Computed values

We ran r2SCAN+rVV10 on an unsupported 6-cation-layer ZrO2 (001) slab cleaved from the monoclinic P21/c phase (2×1 cell, bare, doped with 1 Mg for Zr and 1 O vacancy per 54 Å² cell, dopants in the outermost cation layer) (remark: not checked against measurements) and found that its average effective coordination number of Mg is 3.8, its mean Mg bond distance is 1.970 angstrom, its average atoms-in-molecules (AIM) charge on magnesium is 1.67 e, its separation of the closest Mg–V_O pair is 2.38 angstrom and its mean Δ(bond vector) far from dopants is 0.02 angstrom.